Computed values

compound, space group, system, functional, remark, result
Ag1 Au2 Np1 Se6, C2/m, -, r2SCAN+rVV10, the magnetic order is undecided, magnetic moment per atom 0.00 Bohr magnetons per atom
Mg2(CH2O2N)(BO3), Ama2, -, r2SCAN+rVV10, -, average volume per atom 13.1 A^3/atom
Y2MoO7, P-1, -, r2SCAN+rVV10, -, average volume per atom 13.3 A^3/atom
Al9 Fe21 O40, C2, -, r2SCAN+U, -, heat of formation -2.15 eV atom⁻¹
Co1 La2 O6 Sr1, P21/c, -, r2SCAN+U, the magnetic order is undecided, magnetic moment per atom 0.10 Bohr magnetons per atom
Al4 C2 Si1, P3, -, DFT-r2SCAN, -, average volume per atom 13.4 A^3/atom
Ag2 Be1 O4 Si1(112), I-4, -, DFT-r2SCAN, -, E_surf 0.89 J/m^2
Al2 Ir1 O5, C2/c, -, DFT-r2SCAN, -, mass density 7.31 g cm⁻³; formation energy ΔE_cp relative to the most competing phases 70 meV per atom; cohesive energy per atom 5.92 eV atom⁻¹; total DOS at the Fermi energy 0.18 per eV per atom
Al1 Be1 Cu8 Ga6 Li7 Sc8, R3m, -, DFT-PBEsol, -, heat of formation -0.38 eV atom⁻¹
CaCu3CoGe2TaO12, P-1, -, DFT-HSE06, the magnetic order is undecided, maximum local magnetic moment 0.74 μ_B; saturation magnetic polarisation J_s 0.06 T; min(E_non-FM) − E_FM 0.0 meV per magnetic atom
Cs1 I3 Sr1, Cmcm, -, DFT-r2SCAN, without LO-TO splitting, highest-frequency Γ mode without LO–TO splitting 130 1/cm
Mo1 N4 Ti1 Zn2, P3m1, -, DFT-r2SCAN, -, mass density 6.53 g cm⁻³; formation energy ΔE_cp relative to the most competing phases 81 meV per atom; cohesive energy per atom 4.75 eV atom⁻¹; total DOS at the Fermi energy 0.03 per eV per atom
β-KSiH3, Pnma, -, r2SCANh, -, mean reaction energy for full H2 release 0.59 eV per molecule; total mass fraction releasable as H2 4.31 %
B2 Hf1 In3 Ir12, P-4m2, compare: mixture, RPBE against the same mixture relaxed again, -, RPBE energy relative to the mixture of competing phases 24 meV per atom
N4 Na1 Ta1 W1, Pnma, -, DFT-r2SCAN, -, mass density 9.09 g cm⁻³; formation energy ΔE_cp relative to the most competing phases 86 meV per atom; cohesive energy per atom 5.92 eV atom⁻¹
Ni6MnFe2Si3O16, R3m, -, DFT-HSE06, the magnetic order is undecided, maximum local magnetic moment 4.21 μ_B; saturation magnetic polarisation J_s 0.73 T; min(E_non-FM) − E_FM -67 meV per magnetic atom
Bi1 Cd2 Sb1 Zn1, R3m, -, r2SCAN+D4, -, heat of formation 0.03 eV atom⁻¹
SrCO3, P62, (11-21) surface, DFT-r2SCAN, perhaps lowered by a distortion, E_surf 0.19 J/m^2
B1 Ca2 F1 O3, Pnma, -, DFT-r2SCAN, -, shear modulus of elasticity 41 GPa; Young's modulus of elasticity 106 GPa
Bi1 Ni1 O3, R3, -, r2SCAN+U, -, K_0 137 GPa
Ca1 H18 Ru3 Sr5, I-4m2, -, DFT-r2SCAN, -, average volume per atom 11.8 A^3/atom
CsMgCl3·6H2O, C2/c, -, DFT-HSE06, -, calculated minimum direct band gap 6.40 eV
In2 O5 W2, P21, -, DFT-r2SCAN, -, magnetic moment per atom 0.00 Bohr magnetons per atom
Ge1 Pd1 V1, Pnma, -, DFT-PBEsol, -, mass density 8.79 g cm⁻³; formation energy ΔE_cp relative to the most competing phases 134 meV per atom; total DOS at the Fermi energy 0.35 per eV per atom
Co1 S6 Zr3, Cm, -, DFT-r2SCAN, -, calculated minimum direct band gap 0.14 eV; calculated energy gap including spin-orbit interaction 0.12 eV
O5 Ti2 Zn2, C2/m, -, r2SCAN+U, -, average volume per atom 12.0 A^3/atom
Fe22 O40 Zn7, P1, -, r2SCAN+U, -, average volume per atom 10.9 A^3/atom
Cu2 O5 Ti2, P2, -, DFT-r2SCAN, -, heat of formation -2.35 eV atom⁻¹
Be3 Cs2 F12 Mg2, P213, -, DFT-r2SCAN, -, K_0 52 GPa
La4Fe5Ru, C2/m, -, DFT-r2SCAN, -, K_0 66 GPa
Cs3AgO, P63/mmc, -, DFT-r2SCAN, -, magnetic moment per atom 0.00 Bohr magnetons per atom
B1 N1 O4(100), Pbcm, -, r2SCAN+rVV10, -, E_surf 0.16 J/m^2